Calculated properties

Calculations on Ti2GeO3 (No. 187) with PBEsol yield a formation energy of -2.17 eV per atom.
Calculations on a nanosheet of stannic selenide with PBE yield an ionization potential of 6.24 eV.
Calculations on TiW5N6 (No. 162) with PBE yield a density of 14.40 g/cm³, a mean distance to the nearest neighbour of 2.175 Å, a lattice constant a of 4.936 Å, a lattice constant c of 5.742 Å and a mean distance from the Ti site to its 6 nearest neighbours of 2.167 Å.
With PBEsol, we obtain for Sr2TiPbO6 (No. 87) a mean electron effective mass of 0.40 electron masses.
With PBE, we obtain for greenockite (cadmium monosulfide) a lattice constant a of 4.200 Å, a lattice constant c of 6.836 Å, a density of 4.594 g/cm³, a mean distance to the nearest neighbour of 2.568 Å and a shortest distance from Cd to another atom of 2.568 Å. In experiments on it, a = 4.16, c = 6.76 Å (wurtzite, 300 K) and the density is 4.82 g/cm³ (300 K).
Calculations on SnSi5C6 (No. 156) with PBE yield a mean electron effective mass of 0.47 electron masses.
Calculations on WMoO6 (No. 85) with PBEsol yield a volume of 13.5 Å³ per atom.
Calculations on HfNbO4 (No. 7) with SevenNet-l3i5 (machine-learned potential) yield a shear modulus (Hill average) of 73.31 GPa, a Young's modulus (Hill average) of 194.4 GPa, a Poisson's ratio (Hill average) of 0.326, a longitudinal speed of sound in a polycrystal of 5.843 km/s, a transverse speed of sound in a polycrystal of 2.970 km/s and an elastic Debye temperature of 443.3 K.
Calculations on NdBi2O4Br (P4/mmm) with PW91 yield a largest spin moment on one atom of 2.973 μB.
Calculations on WMo3S4Te4 (No. 6) (+0.5% biaxial strain in the (001) plane) with r²SCAN+D3(BJ) yield a lattice constant a of 6.058 Å, a lattice constant b of 3.347 Å, a lattice constant c of 12.94 Å, a density of 7.058 g/cm³, a mean distance to the nearest neighbour of 2.527 Å and a shortest distance from W to its first shell of neighbours of 2.384 Å.
With LDA+U, we obtain for HfSi2GeO8 (P-1) a mean electron effective mass of 0.50 electron masses.
With PBE, we obtain for IrNiGe2 (Pmn21) (+1% biaxial strain in the (001) plane) a volume of 15.2 Å³ per atom.
With r2SCAN, we obtain for K2TaSbO6 (Fm-3m) (remark: doubtful) a hole mass (harmonic mean over directions) of 1.350 m_e.
With SevenNet-0+D3(BJ) (machine-learned potential), we obtain for Hg2ClI (I4mm) (+3% uniaxial strain along [110]) a volume of 32.2 Å³ per atom.
With r2SCAN, we obtain for Ti4CoNi3Si4 (No. 6) a density of 5.774 g/cm³, a mean distance to the nearest neighbour of 2.378 Å, a lattice constant a of 6.126 Å, a lattice constant b of 3.640 Å, a lattice constant c of 6.948 Å and a β of the conventional cell of 90.29 °.
Calculations on Si2As3PO14 (No. 1) (-2% biaxial strain in the (001) plane) with PET-OMAD-S (machine-learned potential) yield an energy relative to the unstrained cell of 8.026 meV/atom and a mean in-plane stress, positive in tension of -6.211 GPa.